Computed values

r2SCAN meta-GGA run on Nb4ScZrHf2 (Cmm2), periodic 2/2 multilayer finished: mean nearest-neighbour (NN) distance of scandium for a coordination number of 14 = 3.273 Å